Simulation summary

Formula; Space group; Method; Result
intermetallic CaRuAl11; #12; DFT (r2SCAN); "unscreened Drude plasma energy 5.01 eV; minimum unscreened plasma energy over polarizations 4.08 eV; lowest plasmon excitation energy 15.93 eV; −ε_1/ε_2 at 633 nm 0.42; solar-weighted absorptance of an optically thick sample 28 %; luminous transmittance of a 10 nm thick film 13 %"
titanium tantalum aluminum carbide TiTaAlC; #164; DFT (r2SCAN); "unscreened Drude plasma energy 3.41 eV; minimum unscreened plasma energy over polarizations 1.53 eV; lowest plasmon excitation energy 19.52 eV; solar-weighted absorptance of an optically thick sample 48 %; luminous transmittance of a 10 nm thick film 31 %; spectral width of the indefinite-permittivity range 0.00 eV"
intermetallic RhPt; #166; DFT (r2SCAN); "unscreened Drude plasma energy 7.94 eV; minimum unscreened plasma energy over polarizations 7.01 eV; −ε_1/ε_2 at 633 nm 1.1; solar-weighted absorptance of an optically thick sample 17 %; luminous transmittance of a 10 nm thick film 13 %; spectral width of the indefinite-permittivity range 0.00 eV"
B2 AuZn; -; DFT (r2SCAN); "unscreened Drude plasma energy 9.66 eV; lowest plasmon excitation energy 11.63 eV; −ε_1/ε_2 at 633 nm 0.98; solar-weighted absorptance of an optically thick sample 18 %; luminous transmittance of a 10 nm thick film 27 %; interband ε_2 averaged over 800–2500 nm 10"
magnesium palladium aluminum silicide Mg3PdAl3Si2; #189; DFT (r2SCAN); "unscreened Drude plasma energy 4.46 eV; minimum unscreened plasma energy over polarizations 3.99 eV; lowest plasmon excitation energy 15.86 eV; solar-weighted absorptance of an optically thick sample 42 %; luminous transmittance of a 10 nm thick film 16 %; spectral width of the indefinite-permittivity range 0.00 eV"
BaCoAl6; P4/mmm; DFT (r2SCAN); "unscreened Drude plasma energy 4.47 eV; minimum unscreened plasma energy over polarizations 3.25 eV; lowest plasmon excitation energy 12.94 eV; solar-weighted absorptance of an optically thick sample 41 %; luminous transmittance of a 10 nm thick film 22 %; spectral width of the indefinite-permittivity range 0.00 eV"
Hf3Si; Pm-3m; DFT (r2SCAN); "unscreened Drude plasma energy 4.37 eV; lowest plasmon excitation energy 17.33 eV; −ε_1/ε_2 at 633 nm 0.10; solar-weighted absorptance of an optically thick sample 38 %; luminous transmittance of a 10 nm thick film 21 %; interband ε_2 averaged over 800–2500 nm 44"
yttrium nickel silicide Y3Ni2Si2; #71; DFT (r2SCAN); "unscreened Drude plasma energy 2.88 eV; minimum unscreened plasma energy over polarizations 2.18 eV; lowest plasmon excitation energy 14.73 eV; −ε_1/ε_2 at 633 nm 0.28; solar-weighted absorptance of an optically thick sample 44 %; luminous transmittance of a 10 nm thick film 37 %"
YPtZn4; Cmcm; DFT (r2SCAN); "unscreened Drude plasma energy 4.84 eV; minimum unscreened plasma energy over polarizations 3.93 eV; lowest plasmon excitation energy 13.36 eV; −ε_1/ε_2 at 633 nm 1.0; solar-weighted absorptance of an optically thick sample 27 %; luminous transmittance of a 10 nm thick film 30 %"
copper dialuminide; #62; DFT (r2SCAN); "unscreened Drude plasma energy 7.89 eV; minimum unscreened plasma energy over polarizations 5.93 eV; lowest plasmon excitation energy 16.29 eV; −ε_1/ε_2 at 633 nm 0.68; solar-weighted absorptance of an optically thick sample 22 %; luminous transmittance of a 10 nm thick film 12 %"
Ti3VC2Sb2; #156; DFT (r2SCAN); "unscreened Drude plasma energy 4.23 eV; minimum unscreened plasma energy over polarizations 2.77 eV; lowest plasmon excitation energy 17.10 eV; −ε_1/ε_2 at 633 nm 0.22; solar-weighted absorptance of an optically thick sample 43 %; luminous transmittance of a 10 nm thick film 30 %"
MgAuZn11; C2/m; DFT (r2SCAN); "unscreened Drude plasma energy 6.53 eV; minimum unscreened plasma energy over polarizations 6.02 eV; lowest plasmon excitation energy 11.76 eV; −ε_1/ε_2 at 633 nm 0.86; solar-weighted absorptance of an optically thick sample 20 %; luminous transmittance of a 10 nm thick film 12 %"